ZnCrTiSe3S (P41) by HSE06+D3 -> calculated band gap 1.04 eV
mercury manganese telluride HgMn4Te4 (I4/mmm) by HSE -> calculated band gap 2.51 eV
technetium arsenide TcAs4 (Cc) by an optimally tuned hybrid with spin-orbit coupling -> calculated band gap 0.37 eV
Ba4Zn3Fe2Si3O16 (P21) by r²SCAN -> calculated band gap 2.56 eV
BaCaSn intermetallic (Pnma) by r2SCANh -> calculated band gap 0.84 eV
nickel copper carbide Ni2CuC2 (P-3m1) by r2SCAN+rVV10 -> calculated band gap 0.00 eV
strontium bismuth oxide Sr3BiO5 (Cc) by r²SCAN -> calculated band gap 1.95 eV
CrTeI (I41md) by r2SCAN+rVV10 -> calculated band gap 0.61 eV
InGeTe (R-3m) by HSE06 with spin-orbit coupling -> calculated band gap 0.00 eV
K12Ga5Ge7H41 (Pm) by HSE -> calculated band gap 3.97 eV
KTlBiF6 (P3) by HSE -> calculated band gap 3.50 eV
BaCa2MnPHF4 (R3m) by HSE -> calculated band gap 1.96 eV
Bi2Sb2Te3 (R-3m) by r2SCAN+rVV10 -> calculated band gap 0.00 eV
iron tungsten oxide Fe2WO6 (P-31m) by HSE -> calculated band gap 2.80 eV
HfAl3Si (P42/nmc) by r²SCAN -> calculated band gap 0.00 eV
gold gallium selenide AuGaSe2 (C2) by HSE -> calculated band gap 2.20 eV
francium silver indium fluoride Fr2AgInF6 (Fm-3m) by r2SCANh -> calculated band gap 3.77 eV
Cd3Pt(OH)6F2 (C2/m) by GW (G₀W₀@HSE06) -> calculated band gap 4.96 eV
Mo5O14Cl2 (Cm) by HSE -> calculated band gap 2.73 eV
Ba5CuC2O2 (Pm) by r²SCAN -> calculated band gap 0.00 eV
VPO5 (oxovanadium(V) phosphate) (Pmmn) by r²SCAN -> calculated band gap 1.91 eV
Pb2TcO4 (P42/mbc) by r²SCAN -> calculated band gap 0.83 eV
barium lanthanum manganese fluoride BaLaMnF7 (P21/c) by HSE -> calculated band gap 6.15 eV
cobalt aluminum oxide CoAl3O6 (R32) by r²SCAN -> calculated band gap 2.36 eV
GeW2O6 (P21/c) by r²SCAN -> calculated band gap 0.50 eV
TeSeO4 (Ima2) by HSE -> calculated band gap 4.19 eV
Sr5Ni2Pd11 (R-3m) by r²SCAN -> calculated band gap 0.00 eV
NiRhAs (P4/nmm) by r²SCAN -> calculated band gap 0.00 eV
NbPO5 (niobyl phosphate) (P42/m) by DD-RSH-CAM with spin-orbit coupling -> calculated band gap 4.21 eV
Cd3SeS2 (P-3m1) by G0W0 with spin-orbit coupling -> calculated band gap 0.76 eV
nickel tungsten oxide NiW2O7 (P1) by r2SCAN+U+rVV10 -> calculated band gap 0.74 eV
Ag4CdFe2SnO8 (P1) by r²SCAN -> calculated band gap 0.99 eV